Relaxed structures from a DFT study of Cd on Ga's site at the Ga core of the 30° Shockley partial in GaAs (F-43m)

They can include metastable forms and reference structures, such as a clean host or a free molecule. Learned potentials proposed many of the starting structures, and made any amorphous part.

The defect in the dipole's cell (As288CdGa287, charge +1), relaxed in r2SCAN:
576
Lattice="21.4436 -19.6645 0.9696 20.3312 19.6645 -0.8532 0 0 16.0337" pbc="T T T"
As 12.494 9.415 -0.371
Ga 28.724 10.223 -0.283
As 17.196 6.134 -0.19
As 24.153 6.12 -0.154
Ga 19.516 6.943 -0.157
Ga 26.459 6.934 -0.204
As 19.489 9.398 -0.172
As 26.427 9.386 -0.21
Ga 14.827 10.227 -0.243
Ga 21.805 10.208 -0.164
As 14.851 12.689 -0.222
Ga 24.116 13.478 -0.154
Ga 17.262 3.682 -0.121
Ga 24.221 3.667 -0.098
As 21.806 12.664 -0.129
Ga 17.181 13.497 -0.144
As 24.143 15.933 -0.078
Ga 22.027 0.397 0.043
As 17.248 15.957 -0.05
Ga 19.578 16.777 -0.026
As 12.97 -0.455 0.141
Ga 15.215 0.415 0.051
Ga 26.849 -2.866 0.228
As 31.493 -3.633 0.328
Ga 12.988 -2.917 0.288
Ga 10.73 -6.305 0.472
Ga 31.573 -6.078 0.463
As 10.759 -3.896 0.477
As 8.393 -7.008 0.596
Ga 6.105 -2.898 0.719
Cd 33.922 -2.81 0.839
As 6.144 -0.425 0.859
Ga 3.906 0.446 0.967
As 41.228 -0.422 1.103
Ga 38.935 0.409 1.173
As 4.223 2.887 1.205
Ga 6.585 3.691 1.266
As 34.205 -0.264 1.38
As 6.64 6.147 1.367
Ga 34.493 3.747 1.521
As 34.532 6.193 1.552
Ga 8.985 6.936 1.553
Ga 11.329 10.274 1.604
As 11.428 2.812 1.68
As 32.187 3.017 1.69
As 13.689 6.135 1.714
Ga 29.91 6.994 1.68
As 29.892 9.434 1.698
As 9.584 -0.62 1.764
Ga 13.743 3.678 1.794
As 27.624 6.131 1.792
Ga 16.017 6.948 1.797
Ga 22.994 6.935 1.849
As 16.001 9.407 1.773
As 22.963 9.389 1.837
Ga 18.325 10.217 1.828
Ga 25.272 10.201 1.802
As 25.265 12.653 1.831
As 18.434 2.857 1.906
As 25.385 2.851 1.91
Ga 20.747 3.67 1.917
Ga 27.684 3.674 1.853
As 20.681 6.124 1.856
As 18.341 12.676 1.863
Ga 20.66 13.49 1.885
As 23.218 -0.421 2.046
As 30.066 -0.411 1.953
Ga 25.522 0.397 2.007
As 20.716 15.948 1.972
Ga 23.031 16.776 1.953
As 16.277 -0.414 2.112
Ga 11.767 0.399 2.074
Ga 18.576 0.407 2.067
As 18.732 -16.787 2.221
Ga 21.043 -15.957 2.18
As 21.038 -3.686 2.189
Ga 16.409 -2.868 2.216
Ga 23.351 -2.873 2.189
As 21.11 -13.501 2.258
Ga 16.502 -12.666 2.322
Ga 23.43 -12.684 2.263
As 16.505 -10.216 2.343
As 23.449 -10.228 2.291
Ga 18.815 -9.404 2.295
Ga 25.773 -9.416 2.33
As 18.789 -6.951 2.276
As 25.76 -6.96 2.303
Ga 21.102 -6.139 2.257
As 14.117 -3.704 2.307
As 28.017 -3.682 2.287
Ga 30.338 -2.844 2.286
Ga 14.157 -6.159 2.355
Ga 28.086 -6.139 2.368
Ga 9.559 -3.009 2.408
Ga 32.178 0.679 2.409
As 30.452 -10.254 2.476
Ga 11.877 -9.442 2.473
As 11.863 -6.999 2.498
As 32.79 -6.913 2.508
Ga 7.235 -6.2 2.614
Ga 35.139 -6.129 2.748
As 7.254 -3.756 2.668
Ga 7.497 0.418 2.746
As 35.262 -3.688 2.927
Ga 37.568 -2.894 2.964
As 2.838 -0.423 2.976
Ga 0.555 0.424 3.039
As 37.799 -0.43 3.17
Ga 35.531 0.43 3.299
As 7.798 2.831 3.258
As 35.634 2.905 3.5
Ga 10.172 3.591 3.606
As 10.165 6.075 3.589
Ga 33.382 6.991 3.574
As 12.494 9.412 3.636
Ga 31.083 3.853 3.709
As 31.052 6.268 3.693
Ga 12.493 6.937 3.692
Ga 28.737 10.223 3.722
As 14.927 2.856 3.841
As 28.845 2.856 3.847
As 17.191 6.127 3.817
Ga 26.467 6.945 3.801
As 19.491 9.396 3.834
As 26.434 9.397 3.796
Ga 14.828 10.216 3.769
Ga 21.809 10.21 3.844
As 14.852 12.679 3.796
As 21.919 2.852 3.931
Ga 17.254 3.671 3.89
Ga 24.223 3.668 3.907
As 24.161 6.123 3.851
Ga 19.512 6.939 3.851
As 21.82 12.669 3.876
Ga 17.18 13.49 3.871
Ga 24.133 13.488 3.853
As 24.187 15.948 3.926
Ga 22.062 0.401 4.04
Ga 28.921 0.371 3.972
As 17.273 15.948 3.992
Ga 19.588 16.777 4.001
As 19.766 -0.418 4.061
As 26.629 -0.424 4.055
Ga 15.056 0.411 4.085
As 22.189 -16.779 4.178
Ga 17.595 -15.944 4.245
Ga 24.518 -15.948 4.185
As 17.575 -3.689 4.218
As 24.517 -3.693 4.22
Ga 19.878 -2.87 4.184
As 12.732 -0.434 4.197
As 17.651 -13.489 4.312
As 24.589 -13.494 4.271
Ga 19.96 -12.675 4.271
Ga 26.921 -12.68 4.33
As 19.97 -10.22 4.298
As 26.953 -10.22 4.348
Ga 22.286 -9.408 4.291
As 15.328 -6.963 4.344
As 22.264 -6.954 4.271
Ga 17.632 -6.142 4.282
Ga 24.585 -6.146 4.293
Ga 12.941 -2.884 4.299
Ga 26.832 -2.87 4.254
As 13.051 -10.238 4.447
Ga 15.351 -9.412 4.359
As 29.301 -6.928 4.397
As 31.672 -3.574 4.369
Ga 29.288 -9.401 4.452
Ga 10.672 -6.142 4.489
Ga 31.634 -6.055 4.481
As 10.639 -3.662 4.499
As 8.385 -6.993 4.604
Ga 6.174 -2.9 4.72
As 6.42 -0.436 4.817
Ga 34.064 -2.849 4.865
Ga 4.095 0.421 4.939
Ga 32.249 0.655 4.89
As 41.167 -0.422 5.136
Ga 38.879 0.42 5.216
As 4.253 2.877 5.203
As 34.382 -0.423 5.3
Ga 6.601 3.682 5.259
As 6.65 6.142 5.364
Ga 34.511 3.772 5.514
As 34.538 6.208 5.566
Ga 8.99 6.936 5.553
Ga 11.331 10.261 5.614
As 11.387 2.787 5.711
As 32.231 2.982 5.661
As 13.677 6.116 5.726
Ga 29.903 7.006 5.723
As 29.89 9.443 5.72
Ga 13.724 3.652 5.811
Ga 27.674 3.679 5.833
As 27.619 6.136 5.802
Ga 16.01 6.932 5.806
As 16.001 9.392 5.781
As 22.963 9.386 5.843
Ga 18.326 10.206 5.835
Ga 25.272 10.196 5.811
As 25.261 12.646 5.845
As 18.44 2.856 5.91
As 25.377 2.854 5.92
Ga 20.751 3.67 5.923
As 20.683 6.123 5.861
Ga 22.996 6.933 5.854
As 18.348 12.665 5.87
Ga 20.668 13.485 5.889
As 30.237 -0.356 5.951
Ga 18.594 0.406 6.038
Ga 25.486 0.4 6.045
As 20.738 15.943 5.979
Ga 23.049 16.783 5.951
As 16.302 -0.42 6.058
As 23.193 -0.423 6.073
As 18.727 -16.781 6.236
Ga 21.041 -15.95 6.194
As 21.034 -3.686 6.205
Ga 16.409 -2.873 6.209
Ga 23.345 -2.874 6.204
As 21.109 -13.495 6.268
Ga 16.509 -12.66 6.331
Ga 23.428 -12.673 6.274
As 23.454 -10.218 6.299
Ga 18.816 -9.402 6.308
Ga 25.782 -9.404 6.34
As 18.787 -6.95 6.291
As 25.777 -6.946 6.31
Ga 14.161 -6.162 6.349
Ga 21.1 -6.139 6.27
As 14.117 -3.709 6.285
As 28.077 -3.659 6.278
Ga 30.411 -2.794 6.296
Ga 11.626 0.387 6.271
As 16.507 -10.212 6.357
Ga 11.877 -9.444 6.45
As 11.865 -7.003 6.44
Ga 28.108 -6.12 6.375
As 30.453 -10.254 6.482
As 32.791 -6.927 6.53
Ga 7.231 -6.213 6.633
Ga 9.527 -3.007 6.624
As 7.23 -3.773 6.713
Ga 35.132 -6.146 6.761
As 35.186 -3.683 6.899
As 2.88 -0.414 6.917
Ga 7.354 0.439 6.946
Ga 37.534 -2.876 6.957
Ga 0.591 0.426 7
As 37.709 -0.413 7.213
As 9.518 -0.614 7.254
As 7.761 2.857 7.286
Ga 35.406 0.442 7.36
As 35.604 2.902 7.504
Ga 10.15 3.608 7.628
As 10.156 6.086 7.6
Ga 33.37 6.999 7.586
As 12.495 9.409 7.646
Ga 31.087 3.73 7.693
As 31.07 6.182 7.692
Ga 12.49 6.936 7.701
Ga 28.723 10.223 7.736
As 14.948 2.853 7.848
As 28.816 2.88 7.845
As 17.199 6.127 7.823
Ga 26.458 6.935 7.814
As 19.493 9.393 7.843
As 26.427 9.386 7.807
Ga 14.831 10.213 7.771
As 14.859 12.675 7.796
Ga 29 0.433 7.917
As 21.913 2.852 7.942
Ga 17.263 3.677 7.893
Ga 24.22 3.669 7.919
As 24.152 6.122 7.862
Ga 19.518 6.938 7.858
Ga 21.809 10.204 7.852
As 21.812 12.66 7.886
Ga 17.189 13.487 7.873
Ga 24.121 13.477 7.862
As 24.153 15.932 7.939
As 26.698 -0.412 8.032
As 17.264 15.946 7.97
Ga 19.592 16.779 7.994
As 19.722 -0.415 8.079
Ga 15.215 0.414 8.068
Ga 22.025 0.399 8.059
As 22.2 -16.78 8.18
Ga 24.528 -15.95 8.184
As 17.555 -3.684 8.228
As 24.54 -3.684 8.22
Ga 19.859 -2.867 8.192
Ga 26.864 -2.862 8.245
As 12.97 -0.456 8.158
Ga 17.581 -15.957 8.258
As 17.643 -13.499 8.323
As 24.593 -13.496 8.271
Ga 19.954 -12.68 8.281
Ga 26.927 -12.691 8.332
As 19.972 -10.224 8.306
Ga 22.288 -9.407 8.3
As 22.272 -6.952 8.278
Ga 17.618 -6.139 8.292
Ga 24.594 -6.139 8.298
Ga 12.988 -2.917 8.305
As 26.955 -10.228 8.354
Ga 15.338 -9.41 8.368
As 15.311 -6.958 8.356
As 29.296 -6.934 8.409
As 31.642 -3.586 8.399
As 13.029 -10.217 8.458
Ga 29.288 -9.408 8.461
Ga 10.73 -6.305 8.49
Ga 31.627 -6.068 8.5
As 10.759 -3.896 8.493
As 8.393 -7.007 8.614
Ga 6.112 -2.898 8.735
Ga 33.997 -2.813 8.874
As 6.146 -0.425 8.876
Ga 3.909 0.447 8.986
As 41.227 -0.421 9.12
Ga 38.935 0.412 9.191
As 4.225 2.888 9.223
As 34.167 -0.374 9.326
Ga 6.586 3.691 9.283
As 6.64 6.147 9.384
Ga 34.489 3.743 9.54
As 34.528 6.186 9.569
Ga 8.985 6.933 9.569
Ga 11.33 10.255 9.625
As 11.428 2.81 9.696
As 32.193 2.985 9.707
As 13.69 6.131 9.731
Ga 29.908 6.994 9.7
As 29.891 9.434 9.718
As 9.585 -0.621 9.781
Ga 13.743 3.675 9.81
As 27.622 6.132 9.81
Ga 16.02 6.936 9.81
As 16.008 9.39 9.782
Ga 18.329 10.21 9.843
Ga 25.272 10.201 9.82
As 25.265 12.653 9.849
As 18.433 2.857 9.924
As 25.382 2.854 9.926
Ga 20.746 3.67 9.935
Ga 27.681 3.675 9.87
As 20.68 6.124 9.874
Ga 22.993 6.935 9.867
As 22.963 9.389 9.855
As 18.348 12.668 9.878
Ga 20.666 13.486 9.899
As 30.043 -0.415 9.973
Ga 25.517 0.4 10.023
As 20.731 15.943 9.984
Ga 23.041 16.776 9.967
As 16.276 -0.414 10.129
As 23.215 -0.421 10.06
Ga 11.767 0.398 10.091
Ga 18.575 0.408 10.084
As 18.733 -16.789 10.239
Ga 21.045 -15.955 10.198
As 21.034 -3.686 10.201
Ga 16.407 -2.867 10.234
Ga 23.346 -2.873 10.198
As 21.11 -13.501 10.275
Ga 16.499 -12.671 10.339
Ga 23.43 -12.683 10.28
As 23.451 -10.227 10.307
Ga 18.812 -9.406 10.311
Ga 25.777 -9.414 10.347
As 18.787 -6.953 10.292
As 25.767 -6.958 10.318
Ga 21.099 -6.14 10.272
As 14.115 -3.703 10.325
As 28.048 -3.681 10.292
Ga 30.375 -2.831 10.332
As 16.503 -10.22 10.359
Ga 14.155 -6.158 10.373
Ga 28.094 -6.137 10.387
Ga 9.56 -3.009 10.425
Ga 32.168 0.643 10.415
As 30.451 -10.257 10.494
Ga 11.875 -9.44 10.492
As 11.861 -6.997 10.517
As 32.793 -6.935 10.541
Ga 7.236 -6.2 10.632
As 7.256 -3.756 10.687
Ga 35.137 -6.155 10.757
As 35.194 -3.695 10.842
Ga 7.498 0.417 10.763
Ga 37.549 -2.896 10.95
As 2.837 -0.423 10.992
Ga 0.552 0.423 11.058
As 37.789 -0.44 11.178
Ga 35.502 0.355 11.304
As 7.798 2.829 11.275
As 35.618 2.849 11.497
Ga 10.172 3.588 11.622
As 10.165 6.072 11.606
Ga 33.378 6.986 11.589
Ga 31.085 3.835 11.719
As 31.052 6.253 11.707
Ga 12.492 6.931 11.709
As 12.495 9.403 11.656
Ga 28.736 10.225 11.74
As 17.19 6.127 11.837
Ga 26.465 6.946 11.819
As 26.433 9.398 11.814
Ga 14.833 10.2 11.769
As 14.861 12.652 11.788
As 14.927 2.856 11.859
As 21.918 2.853 11.948
As 28.84 2.853 11.862
Ga 17.253 3.672 11.908
Ga 24.221 3.668 11.926
As 24.16 6.123 11.869
Ga 19.512 6.939 11.869
As 19.49 9.396 11.853
Ga 21.808 10.21 11.862
As 21.819 12.668 11.895
Ga 17.182 13.485 11.881
Ga 24.133 13.488 11.87
As 24.188 15.948 11.945
Ga 28.909 0.371 11.997
As 17.266 15.943 11.974
Ga 19.582 16.771 11.996
As 19.765 -0.418 12.079
As 26.62 -0.427 12.068
Ga 15.056 0.412 12.103
Ga 22.061 0.401 12.057
As 22.188 -16.782 12.196
Ga 24.517 -15.95 12.202
As 17.575 -3.69 12.234
As 24.507 -3.697 12.223
Ga 19.877 -2.87 12.199
Ga 26.82 -2.875 12.247
As 12.733 -0.434 12.215
Ga 17.578 -15.967 12.259
As 17.641 -13.507 12.327
As 24.587 -13.497 12.287
Ga 19.951 -12.685 12.287
Ga 26.919 -12.683 12.347
As 19.964 -10.228 12.313
Ga 22.281 -9.413 12.306
As 22.259 -6.959 12.285
Ga 24.58 -6.15 12.305
Ga 17.631 -6.143 12.298
Ga 12.941 -2.883 12.318
As 26.951 -10.224 12.364
Ga 15.349 -9.414 12.374
As 15.327 -6.964 12.361
As 29.296 -6.935 12.417
As 31.653 -3.586 12.408
As 13.05 -10.242 12.463
Ga 29.286 -9.407 12.471
Ga 10.671 -6.141 12.507
Ga 31.629 -6.068 12.509
As 10.639 -3.661 12.518
As 8.384 -6.992 12.622
Ga 6.175 -2.9 12.738
As 6.419 -0.437 12.834
Ga 34.054 -2.872 12.856
Ga 32.246 0.623 12.903
Ga 4.094 0.419 12.955
As 41.156 -0.426 13.149
Ga 38.864 0.409 13.238
As 4.251 2.874 13.22
As 34.375 -0.45 13.335
Ga 6.599 3.679 13.276
As 6.648 6.138 13.38
Ga 34.505 3.747 13.51
As 34.535 6.19 13.576
Ga 8.988 6.931 13.569
Ga 11.327 10.261 13.63
As 11.386 2.788 13.728
As 32.227 2.957 13.672
As 13.677 6.117 13.745
Ga 29.903 7.004 13.733
As 29.89 9.441 13.735
Ga 13.723 3.653 13.829
Ga 27.673 3.678 13.849
As 27.618 6.135 13.818
Ga 16.009 6.938 13.825
As 15.997 9.398 13.798
Ga 25.27 10.197 13.829
As 18.439 2.858 13.93
As 25.377 2.851 13.936
Ga 20.751 3.67 13.941
As 20.682 6.124 13.88
Ga 22.995 6.934 13.872
As 22.961 9.387 13.862
Ga 18.322 10.211 13.853
As 25.258 12.647 13.863
As 18.342 12.669 13.887
Ga 20.662 13.488 13.905
As 30.224 -0.377 13.963
As 20.724 15.946 13.988
Ga 23.038 16.781 13.965
As 16.302 -0.42 14.076
As 23.192 -0.424 14.089
Ga 18.594 0.407 14.056
Ga 25.485 0.396 14.064
Ga 21.033 -15.956 14.209
As 21.033 -3.688 14.219
Ga 16.41 -2.873 14.226
Ga 23.345 -2.876 14.216
As 18.72 -16.79 14.251
As 21.103 -13.501 14.284
Ga 16.504 -12.669 14.344
Ga 23.422 -12.679 14.289
As 23.446 -10.225 14.314
Ga 18.813 -9.406 14.323
As 18.786 -6.953 14.306
As 25.761 -6.957 14.324
Ga 21.098 -6.142 14.285
As 14.119 -3.709 14.302
As 28.018 -3.675 14.273
Ga 30.333 -2.825 14.31
Ga 11.626 0.387 14.288
As 16.504 -10.218 14.372
Ga 25.772 -9.414 14.356
Ga 14.161 -6.162 14.366
Ga 28.087 -6.135 14.389
As 30.45 -10.261 14.5
Ga 11.877 -9.446 14.465
As 11.865 -7.004 14.457
As 32.791 -6.932 14.551
Ga 9.525 -3.007 14.642
Ga 7.229 -6.213 14.651
Ga 35.147 -6.164 14.74
As 7.228 -3.772 14.732
As 35.22 -3.742 14.815
Ga 37.52 -2.902 14.94
As 2.875 -0.416 14.932
Ga 0.585 0.421 15.012
Ga 7.353 0.438 14.963
As 37.7 -0.429 15.233
As 9.518 -0.613 15.271
As 7.76 2.857 15.303
Ga 35.406 0.447 15.402
As 35.607 2.915 15.513
Ga 10.15 3.609 15.645
As 10.156 6.087 15.618
Ga 33.373 6.992 15.597
Ga 31.084 3.729 15.7
As 31.07 6.182 15.702
Ga 12.489 6.941 15.719
Ga 29.007 0.43 15.936
As 14.948 2.854 15.865
As 28.816 2.877 15.86
As 26.702 -0.415 16.049
As 21.915 2.85 15.959
As 19.723 -0.416 16.096
As 22.194 -16.784 16.195
Ga 24.522 -15.956 16.2
As 17.559 -3.685 16.245
As 24.528 -3.687 16.238
Ga 19.864 -2.869 16.21
Ga 17.582 -15.952 16.272
As 17.644 -13.495 16.339
As 24.586 -13.504 16.286
Ga 19.955 -12.679 16.298
Ga 26.919 -12.702 16.349
As 19.97 -10.224 16.322
Ga 22.287 -9.409 16.317
As 22.268 -6.955 16.295
Ga 17.619 -6.14 16.308
Ga 24.589 -6.143 16.315
As 26.94 -10.243 16.37
Ga 15.339 -9.412 16.383
As 15.312 -6.959 16.372
As 29.263 -6.968 16.422
As 13.03 -10.222 16.471
Ga 29.269 -9.429 16.477
